## ordered Ba0.5Sr0.5ZrO3 in P4/mmm, (001) plane strained biaxially by +2.4%
DFT-r2SCAN results
cell volume per atom: 15.1 Å3/atom

## SnSi2C3 in P3m1, (0001) plane strained biaxially by -3%
DFT-PBE results
cell volume per atom: 12.1 Å3/atom